Calculated properties

GGA-PBEsol predicts that a random distribution of Zr on the Si sublattice of ZrSi2 in No. 63 (11.8 per 100 lattice sites, or 18% of the Si sites) (remark: the lattice partly rebuilt itself on relaxing; a cell changed shape, which a film might not allow) has a d_min(Zr–Zr) of 2.73 Å, a minimum Zr–Si nearest-neighbor distance of 2.53 Å and a d_min(Si–Si) of 2.30 Å.